Computed values

Crystal; Space group; Theory; Remark; Result
Ca2Co3Ge5; C2/c; r2SCAN; -; energy of formation -0.4 eV per atom
Ta3Si; Pnma; r2SCAN; -; "plasma frequency 2.26 eV; rms Fermi velocity 3.08 ×10⁵ m/s; resistivity times mean free path 32.0 ×10⁻¹⁶ Ω m²; lowest plasma frequency 1.79 eV; highest plasma frequency 2.67 eV; resistivity times mean free path along best axis 23.7 ×10⁻¹⁶ Ω m²"
ZnWF6; R-3; r2SCAN+U; -; mean spins with what they induce (W) 2 μB
K4CuMg3F12; I4/mmm; r2SCAN+U; -; net moment 0.1 μB per atom
MgNi9In2; R-3m; r2SCAN; -; "electrons per atom (filled shells, Ni 3d) 8.9; band centre from the Fermi level (filled shells, Ni 3d) -1.98 eV; electrons per atom (filled shells, In 5s) 1.2; band centre from the Fermi level (filled shells, In 5s) -6.66 eV; electrons per atom (filled shells, In 5p) 2.4; band centre from the Fermi level (filled shells, In 5p) -4.34 eV"
CsPuVI6; P312; HSE06; -; theoretical band gap 2.6 eV
Sr2Pd6Si; R-3m; r2SCAN; -; "mean Bader basin volume (Sr) 16.5 Å³; mean Bader basin volume (Pd) 20.4 Å³; mean Bader basin volume (Si) 11.7 Å³"
C28H40O2; P-1; r2SCAN+rVV10; -; "elastic constant (C44) 8.6 GPa; elastic constant (C55) 4.4 GPa; elastic constant (C66) 11.9 GPa; elastic constant (C14) -1.1 GPa; elastic constant (C15) -0.7 GPa; elastic constant (C16) 5.6 GPa"
CsFeCr2O8; P-3; r2SCAN+U; -; Curie Weiss temperature -22 K
AcMnOTe2; C2/m; r2SCAN; -; "sizes of spin moments (with spin-orbit coupling, Mn) 3.93 μB; net spin moment (with spin-orbit coupling) 4.15 μB per formula unit"
C2H8Cl2MnN4O2; Iba2; r2SCAN+rVV10; -; "electrons per atom (filled shells, N 2p) 4.2; band centre from the valence band top (filled shells, N 2p) -6.34 eV; electrons per atom (filled shells, H 1s) 0.5; band centre from the valence band top (filled shells, H 1s) -8.77 eV; electrons per atom (filled shells, Cl 3p) 5.7; band centre from the valence band top (filled shells, Cl 3p) -2.99 eV"
ZnNiSnO4; Imma; r2SCAN+U; -; distance to the next valence band of its spin 0.25 eV
NbMoAl6; P4/mmm; r2SCAN; -; bulk modulus 142 GPa
Zr2Ta3Ru; P63/mmc; r2SCAN; -; "field gradient Vzz (Zr) -3.60 ×10²¹ V/m²; field gradient's asymmetry (Zr) 0.00; quadrupole coupling size (Zr) 15.3 MHz; highest NQR line (Zr) 4.60 MHz; field gradient Vzz (Ta) -9.46 ×10²¹ V/m²; field gradient's asymmetry (Ta) 0.31"
C11H9CeN2O7; P-1; r2SCAN+rVV10; -; "elastic constant (C24) -0.8 GPa; elastic constant (C25) -2.8 GPa; elastic constant (C26) -3.4 GPa; elastic constant (C34) -3.0 GPa; elastic constant (C35) 3.8 GPa; elastic constant (C36) 1.8 GPa"
Rb2KYCl6; P21/c; r2SCAN+rVV10; -; "nearest neighbours (Y–Cl) 2.63 Å; nearest neighbours (K–Cl) 3.00 Å; nearest neighbours (Rb–Cl) 3.25 Å"
WCr4Pt; F-43m; r2SCAN; -; "field gradient Vzz (W) -1.01 ×10²¹ V/m²; field gradient's asymmetry (W) 0.00; field gradient Vzz (Cr) -3.02 ×10²¹ V/m²; field gradient's asymmetry (Cr) 0.12; quadrupole coupling size (Cr) 11.0 MHz; highest NQR line (Cr) 5.50 MHz"
cesium europium chloride; Pm-3m; r2SCAN+rVV10; -; "electrons per atom (filled shells, Cs 5p) 6.0; band centre from the valence band top (filled shells, Cs 5p) -10.76 eV; electrons per atom (filled shells, Eu 5d) 1.0; band centre from the valence band top (filled shells, Eu 5d) -5.87 eV; electrons per atom (filled shells, Eu 4f) 7.0; band centre from the valence band top (filled shells, Eu 4f) -0.14 eV"
V2F7; C2/c; HSE06; -; theoretical band gap 3.0 eV
La3Ni2Si2N3; I4/mmm; r2SCAN; metallic, and in good metals electrons carry most of the heat; "bulk over shear modulus 2.00; longitudinal sound speed 6.05 km/s; transverse sound speed 3.31 km/s; mean sound speed 3.70 km/s; Debye temperature 437 K; minimum lattice thermal conductivity 1.1 W/(m K)"
ZrRh3Ga2; P-3m1; r2SCAN; -; "plasma frequency 3.28 eV; rms Fermi velocity 3.27 ×10⁵ m/s; resistivity times mean free path 17.1 ×10⁻¹⁶ Ω m²; lowest plasma frequency 2.57 eV; highest plasma frequency 3.57 eV; resistivity times mean free path along best axis 14.3 ×10⁻¹⁶ Ω m²"
Sr2NiSn6; Amm2; r2SCAN; -; "electrons per atom (filled shells, Ni 3d) 9.0; band centre from the Fermi level (filled shells, Ni 3d) -1.70 eV; electrons per atom (filled shells, Sn 5s) 1.5; band centre from the Fermi level (filled shells, Sn 5s) -7.13 eV; electrons per atom (filled shells, Sn 5p) 2.9; band centre from the Fermi level (filled shells, Sn 5p) -2.39 eV"
Zr2Ni4GaAl; P-3m1; r2SCAN; -; "nearest neighbours (Ni–Al) 2.44 Å; nearest neighbours (Ni–Ga) 2.44 Å; nearest neighbours (Zr–Ni) 2.69 Å"
Cr4SnSe8; F-43m; r2SCAN; -; "plasma frequency 0.77 eV; rms Fermi velocity 1.88 ×10⁵ m/s; resistivity times mean free path 352 ×10⁻¹⁶ Ω m²; spin polarisation of current -93 %"